Experiment gives CuBr (F-43m) an electron mass of 0.28 m_e (from emission band temperature shift, exciton-electron collision emission). According to GFN1-xTB (tight binding), gamma-CuBr (F-43m, No. 216) has an effective mass of electrons of 0.32 m_0.